interstitial In near the interface of amorphous HfO2 on amorphous InGaZn4O7, 6.0 Å into the amorphous HfO2 from interface 1, bonded to 6 O at charge +3, bonded to 1 Hf + 3 O at charge +1 by HISS (remark: one site in one model; one charge is only metastable; not converged with the cell's size; the same calculation in HSE06 missed its lab check) -> +3/+2 CTL referenced to the VBM of amorphous InGaZn₄O₇ 4.64 eV, +2/+1 CTL referenced to the VBM of amorphous InGaZn₄O₇ 4.01 eV